Task: estimate the DFT (r2SCAN) result for KCu3S2 (space group C2/m).
Answer: cohesive energy per atom 3.65 eV per atom

Q: What does DFT (r2SCAN) give for full-Heusler InTiNi<sub>2</sub>?
A: The cohesive energy per atom is 4.47 eV per atom.